| Compound | Space group | Case | Functional | Result |
|---|---|---|---|---|
| InAlSbAs | P3m1 | Te substituting for As, 25% Te | LDA | calculated energy gap between occupied and unoccupied states 0.000 eV |
| CuAu3Ag2Sn2 | Pn-3m | - | PET-OMat-S (machine-learned potential) | average volume per atom 19 Å³ per atom |